{"compound": "full-Heusler Co₂FeGe", "system": "at 600 K", "method": "r²SCAN", "cubic anharmonic force as a percentage of the harmonic force at classical thermal displacements": 21, "four-phonon share of heat-carrying phonon scattering in per cent": 26, "wave-like tunneling share of κ_L in percent": 3}